First-principles data

tetragonal ZnLi<sub>2</sub>Cl<sub>4</sub> (I-42m), wavelength: 2090 by at 2090 nm, r2SCAN carried to HSE06's gap by Miller's rule -> max. d<sub>eff</sub> (phase-matched, λ = 2090 nm) 0.40 pm/V, phase-matched figure of merit d_eff²/n³ at 2090 nm 0.041 pm²/V², powder d<sub>eff</sub> (λ = 2090 nm) 0.34 pm/V, max. d<sub>SHG</sub> (all polarizations parallel, λ = 2090 nm) 0.47 pm/V
LiAlS2 (Pna21), wavelength: 2090 by at 2090 nm, r2SCAN carried to HSE06's gap by Miller's rule -> max. d<sub>eff</sub> (phase-matched, λ = 2090 nm) 1.38 pm/V, phase-matched figure of merit d_eff²/n³ at 2090 nm 0.255 pm²/V², powder d<sub>eff</sub> (λ = 2090 nm) 1.42 pm/V, max. d<sub>SHG</sub> (all polarizations parallel, λ = 2090 nm) 1.77 pm/V